Simulation summary

Formula & Symmetry & Functional & Result & lab value \\
\hline
NiZnSb2F16 & No. 2 & r2SCAN+rVV10 & crystal density 3.86 g cm⁻³; decomposition energy (negative if stable) 50 meV atom⁻¹; cohesive energy of the solid 3.57 eV/atom & - \\
Sr2AlSbO6 & Fm-3m & r²SCAN & crystal density 5.94 g cm⁻³; decomposition energy (negative if stable) -28 meV atom⁻¹; cohesive energy of the solid 5.46 eV/atom & - \\
RhSb2 & No. 14 & PBEsol & crystal density 8.85 g cm⁻³; density of states at the Fermi energy 0.03 per eV per atom & density = 8.89 g/cm³ (arsenopyrite, 298 K) \\
Ru5V2HfGe2 & No. 166 & r²SCAN & crystal density 11.01 g cm⁻³; decomposition energy (negative if stable) 22 meV atom⁻¹; cohesive energy of the solid 5.98 eV/atom; density of states at the Fermi energy 0.44 per eV per atom & - \\
Au2PdLu & No. 123 & PBEsol & crystal density 15.72 g cm⁻³; density of states at the Fermi energy 0.53 per eV per atom & - \\
AlLaSi3O9 & No. 188 & r²SCAN & crystal density 3.85 g cm⁻³; decomposition energy (negative if stable) 40 meV atom⁻¹; cohesive energy of the solid 6.58 eV/atom & - \\
La2GdAcO6 & Pm & r²SCAN & crystal density 7.70 g cm⁻³; decomposition energy (negative if stable) 26 meV atom⁻¹ & - \\
YNbO4 & I41/amd & r²SCAN & crystal density 4.67 g cm⁻³; decomposition energy (negative if stable) 121 meV atom⁻¹; cohesive energy of the solid 6.99 eV/atom & YNbO4 (β-fergusonite, C2/c): density = 5.57 g/cm³ (calculated from cell) \\
Al6NdLa & No. 187 & r²SCAN & crystal density 4.25 g cm⁻³; decomposition energy (negative if stable) 3 meV atom⁻¹; density of states at the Fermi energy 0.35 per eV per atom & - \\
FeCsF4 & No. 123 & r²SCAN & crystal density 4.35 g cm⁻³; decomposition energy (negative if stable) -11 meV atom⁻¹; cohesive energy of the solid 4.31 eV/atom & - \\
Ir5Sr2B4 & No. 69 & r²SCAN & crystal density 12.34 g cm⁻³; decomposition energy (negative if stable) 13 meV atom⁻¹; cohesive energy of the solid 6.46 eV/atom; density of states at the Fermi energy 0.37 per eV per atom & - \\
SnSrP & No. 129 & r2SCAN+rVV10 & crystal density 4.65 g cm⁻³; decomposition energy (negative if stable) -29 meV atom⁻¹; cohesive energy of the solid 3.88 eV/atom; density of states at the Fermi energy 0.27 per eV per atom & - \\
Cu4Sm3Ge4 & No. 71 & r²SCAN & crystal density 8.25 g cm⁻³; decomposition energy (negative if stable) -1 meV atom⁻¹; density of states at the Fermi energy 0.21 per eV per atom & - \\
Th3RuSb3 & I-4m2 & LDA & crystal density 9.80 g cm⁻³; density of states at the Fermi energy 0.47 per eV per atom & - \\
BaK2O2 & No. 166 & r2SCAN+rVV10 & crystal density 3.70 g cm⁻³; decomposition energy (negative if stable) 74 meV atom⁻¹; cohesive energy of the solid 3.74 eV/atom & - \\
YOF & No. 164 & r2SCAN+rVV10 & crystal density 5.18 g cm⁻³; decomposition energy (negative if stable) 28 meV atom⁻¹; cohesive energy of the solid 6.93 eV/atom & YOF (rhombohedral, R-3m): density = 5.23 g/cm³ (powder, X-ray density, X-ray diffraction) \\